Al(CH3)2Cl adsorbed on Al-terminated γ-TiAl(110) precovered with 8.8 CH3 per nm², cell cross-section 1.37 nm^2 by optB88-vdW//rev-vdW-DF2 (remark: the same calculation in rev-vdW-DF2 missed its lab check on clean surfaces; the surface itself rearranges; the layer rearranges into a lower form than its reference; an adsorbed state may be short-lived; the layer has a lower arrangement that the search missed; the search may have missed a lower arrangement of the layer; may include a further rebuilding of the surface; the layer is metastable; it binds differently on the clean surface) => change in adsorption energy from the clean surface (positive if weaker) 0.94 eV
MoBr4 on Mo(110) with 10.7 preadsorbed NH per nm², cell cross-section 1.12 nm^2 by rev-vdW-DF2 (remark: this method missed its lab check on clean surfaces; an adsorbed state may be short-lived; it may split as it lands; the clean surface was searched harder than the layer) => change in adsorption energy from the clean surface (positive if weaker) 3.22 eV
NH3 adsorbed on Ir(211) precovered with 1.6 hfac per nm², 1.82 nm² cell, hfac: hexafluoroacetylacetonate by RPBE//rev-vdW-DF2 (remark: the same calculation in rev-vdW-DF2 missed its lab check on clean surfaces; the clean surface's cell may differ in width) => change in adsorption energy from the clean surface (positive if weaker) -0.30 eV
AlCl3 on Al/Ir-terminated IrAl(110) with 9.8 preadsorbed F atoms/nm², cell cross-section 1.02 nm^2 by RPBE//rev-vdW-DF2 (remark: the same calculation in rev-vdW-DF2 missed its lab check on clean surfaces; the surface itself rearranges; the layer rearranges into a lower form than its reference; an adsorbed state may be short-lived; it may split as it lands; the layer has a lower arrangement that the search missed; the search may have missed a lower arrangement of the layer; may include a further rebuilding of the surface; it binds differently on the clean surface) => change in adsorption energy from the clean surface (positive if weaker) 0.24 eV
atomic O adsorbed on Ru(10-15) precovered with 0.6 cymene per nm², 1.69 nm² cell, cymene: p-cymene by optB88-vdW//rev-vdW-DF2 (remark: the same calculation in rev-vdW-DF2 missed its lab check on clean surfaces; the search may have missed a lower arrangement of the layer; the clean surface's cell may differ in width) => change in adsorption energy from the clean surface (positive if weaker) -0.05 eV
Si2Cl6 adsorbed on Si-terminated CoSi2(111) precovered with 2.7 (EtCp) per nm², 1.49 nm² cell by rev-vdW-DF2 (remark: this method missed its lab check on clean surfaces; the clean surface's cell may differ in width) => change in adsorption energy from the clean surface (positive if weaker) 0.07 eV
Al(CH3)2 on Al3Sc(111) (Al/Sc termination) precovered by N,N′-dimethylacetamidinate at 2.5 per nm², 2.03 nm² cell, Me-amd: N,N'-dimethylacetamidinate by rev-vdW-DF2 (remark: this method missed its lab check on clean surfaces; the clean surface's cell may differ in width) => change in adsorption energy from the clean surface (positive if weaker) -0.03 eV
SiH3SiH2SiH2 adsorbed on Cl-precovered (8.9 nm⁻²) Si-terminated Mo3Si(110), cell cross-section 1.35 nm^2 by r2SCAN+rVV10//rev-vdW-DF2 (remark: the same calculation in rev-vdW-DF2 missed its lab check on clean surfaces; the surface itself rearranges; the layer rearranges into a higher form than its reference, and a lower one may exist; an adsorbed state may be short-lived; an adsorbate has partly split) => change in adsorption energy from the clean surface (positive if weaker) 2.44 eV
adsorbed SiHCl3 on the Ni-terminated δ-phase Ni2Si(100) slab (lattice parameters b < a < c) with a preadsorbed CH2CHCH2 coverage of 2.9 nm⁻², cell cross-section 1.05 nm^2 by r2SCAN+rVV10//rev-vdW-DF2 (remark: the same calculation in rev-vdW-DF2 missed its lab check on clean surfaces; the layer rearranges into a higher form than its reference, and a lower one may exist; a pose with a barely broken bond is lower; an adsorbed state may be short-lived; it may split as it lands) => change in adsorption energy from the clean surface (positive if weaker) 1.08 eV
SiCl4 on NiSi(111) (Ni/Si termination) precovered by N,N′-dimethylacetamidinate at 1.9 per nm², 1.54 nm² cell, Me-amd: N,N'-dimethylacetamidinate by r2SCAN+rVV10//rev-vdW-DF2 (remark: the same calculation in rev-vdW-DF2 missed its lab check on clean surfaces; the search may have missed a lower arrangement of the layer; the clean surface's cell may differ in width) => change in adsorption energy from the clean surface (positive if weaker) -0.13 eV
HCOOH on Rh(111) in the presence of preadsorbed Cp (1.3 × 10¹⁴ cm⁻²), cell cross-section 1.57 nm^2 by r2SCAN+rVV10//rev-vdW-DF2 (remark: the same calculation in rev-vdW-DF2 missed its lab check on clean surfaces; an adsorbed state may be short-lived; the slab's lower magnetic state isn't used; the clean surface's cell may differ in width) => change in adsorption energy from the clean surface (positive if weaker) 0.06 eV
TiBr4 adsorbed on Al-terminated Al3Ti(110) precovered with 17.1 H per nm², 1.4 nm² cell by optB88-vdW//rev-vdW-DF2 (remark: the same calculation in rev-vdW-DF2 missed its lab check on clean surfaces; the program warned about an electronic state; the search may have missed a lower arrangement of the layer; it binds differently on the clean surface) => change in adsorption energy from the clean surface (positive if weaker) 0.86 eV
WBr5 on the Si-terminated tetragonal WSi2(112) surface at an initial Br coverage of 5.6 atoms/nm², cell cross-section 1.24 nm^2 by RPBE//rev-vdW-DF2 (remark: the same calculation in rev-vdW-DF2 missed its lab check on clean surfaces; the surface itself rearranges; the layer rearranges into a higher form than its reference, and a lower one may exist; the layer has a lower arrangement that the search missed; it binds differently on the clean surface) => change in adsorption energy from the clean surface (positive if weaker) 3.00 eV
SiHI2 adsorbed on Si-terminated tetragonal MoSi2(112) precovered with 3.6 (Cp) per nm², cell cross-section 1.65 nm^2 by optB88-vdW//rev-vdW-DF2 (remark: the same calculation in rev-vdW-DF2 missed its lab check on clean surfaces; the layer rearranges into a higher form than its reference, and a lower one may exist; an adsorbed state may be short-lived; the search may have missed a lower arrangement of the layer; the clean surface's cell may differ in width) => change in adsorption energy from the clean surface (positive if weaker) 1.24 eV
Ru(acac)2(CO)2 adsorbed on Al-terminated RuAl(100) precovered with 14.9 Al per nm², 1.61 nm² cell, acac: acetylacetonate by RPBE//rev-vdW-DF2 (remark: the same calculation in rev-vdW-DF2 missed its lab check on clean surfaces; the program warned about an electronic state; an adsorbed state may be short-lived; the layer is metastable; the clean surface was searched harder than the layer; it binds differently on the clean surface) => change in adsorption energy from the clean surface (positive if weaker) 2.71 eV
H2 adsorbed on Si-terminated PtSi(011) (axes b < a < c) precovered with 5.1 H per nm², 1.58 nm² cell by rev-vdW-DF2 (remark: this method missed its lab check on clean surfaces; an adsorbed state may be short-lived) => change in adsorption energy from the clean surface (positive if weaker) -0.01 eV
SiH3/CoSi(100) (Co/Si termination, Cp precoverage 1.9 nm⁻²), cell cross-section 1.56 nm^2 by RPBE//rev-vdW-DF2 (remark: the same calculation in rev-vdW-DF2 missed its lab check on clean surfaces; the clean surface's cell may differ in width) => change in adsorption energy from the clean surface (positive if weaker) -0.02 eV
CoCl2 adsorbed on Al/Co-terminated CoAl(110) precovered with 6.6 CH3 per nm², 0.91 nm² cell by rev-vdW-DF2 (remark: this method missed its lab check on clean surfaces; the layer rearranges into a higher form than its reference, and a lower one may exist; it may split as it lands) => change in adsorption energy from the clean surface (positive if weaker) 0.93 eV
SiHI2 adsorbed on the CH3-precovered, Si-terminated C54-TiSi2(111) surface (10.3 CH3/nm²), cell cross-section 1.36 nm^2 by r2SCAN+rVV10//rev-vdW-DF2 (remark: the same calculation in rev-vdW-DF2 missed its lab check on clean surfaces; the surface itself rearranges; includes a transfer of charge that depends on the cell, and is probably overstated; the layer has a lower arrangement that the search missed; may include a further rebuilding of the surface; it binds differently on the clean surface) => change in adsorption energy from the clean surface (positive if weaker) 1.64 eV
NbBr5 adsorbed on Si-terminated NbSi2(10-12) precovered with 6.5 Br per nm², 1.53 nm² cell by rev-vdW-DF2 (remark: this method missed its lab check on clean surfaces; the surface itself rearranges; an adsorbed state may be short-lived; it may split as it lands; it binds differently on the clean surface) => change in adsorption energy from the clean surface (positive if weaker) 2.34 eV